Computed values

According to r²SCAN, monoclinic Al2Ga3N3As2 [C2] (+3% biaxial strain in the (001) plane) has an electron effective mass m* of 0.13 mₑ.